First-principles data

According to HSE, tetragonal Ag2CuPS4 in #82 has a valence band complexity factor N_v*K* from HSE06 of 2.8, a m_h* in the lightest direction (HSE06) of 0.91 mₑ, a m_h* in the heaviest direction (HSE06) of 1.37 mₑ, a minimum same-k energy spacing between the topmost valence band and the next near the valence band maximum in HSE06 of 0.03 eV, an assured hole complexity factor calculated with the HSE06 hybrid functional of 2.7 and an assured HSE06 hole DOS effective mass of 1.90 mₑ.
According to HSE, monoclinic Ba2MgO3 in #15 has a theoretical minimum direct energy gap of 5.08 eV and a bandgap calculated with spin–orbit coupling (SOC) of 5.06 eV.
According to r2SCAN+rVV10, a (0 0 1)-oriented monoclinic SrGa(HAsO4)(AsO4)·2H2O surface in #4 has a surface energy σ of 0.77 J/m2.
According to r²SCAN, the (010) surface of Sc36Co13In5 in C2/m (remark: on (010), next to Sc) has a r2SCAN CH4* dissociation barrier of 0.57 eV, a kinetic barrier to dissociative adsorption of CH4 gas with the r2SCAN meta-GGA of 0.409 eV and a r2SCAN TS energy for CH4 dissociation relative to the gas-phase molecule and clean surface of 0.41 eV.
At the r2SCAN+rVV10, with faces that a learned potential relaxed and DFT didn't level, Ba2WO5 in Pnma shows a formation energy of a 5 nm nanoparticle from MLIP-relaxed slabs (no DFT relaxation) of -2.922 eV per atom.
According to derived from HSE06, and from the study of doping limits (r2SCAN, against HSE06's band edges), trigonal SrZn2As2 in #164 has a Fermi energy range ΔE_F between the two doping limits of 2.05 eV.
According to r2SCAN+rVV10, Zr3TaSi2 in Fmm2 has a crystal density of 7.76 g/cm³, an energy relative to the most stable decomposition products of 42 meV per atom, a cohesive energy E_c of 6.76 eV per atom and an electronic density of states at the Fermi level N(E_F) of 0.40 per eV per atom.
At the r²SCAN level, Zn5TeSe4 in I-4m2 shows a r2SCAN electronic dielectric constant of 6.75.